1. gas-phase EI fragmentation pathway PdO(OH) + e⁻ → [PdO]⁺ + OH + 2e⁻: r2SCAN-D4//ωB97X-D3(BJ) (remark: not checked against measurements) minimum energy thermochemically required for the reaction at 0 K 11.89 eV
2. hydroxylated α-cristobalite SiO2(101) with 4.9 single silanols per nm², after adsorption of 1.2 HCl per nm², 1.63 nm^2 surface supercell: r2SCAN+rVV10 mean QTAIM (Bader) atomic charge in the starting surface, surface Si subsequently bonded to 1 added Cl 3.35 e, mean atoms-in-molecules (AIM) Bader charge after the modification for surface Si having 1 added Cl in its coordination shell 3.30 e, avg. Si-O back bond length, surface before modification, intact bonds, surface Si with 1 added Cl 1.619 angstrom, mean interatomic distance along intact Si–O back bonds in the modified surface, for surface Si binding 1 added Cl 1.610 angstrom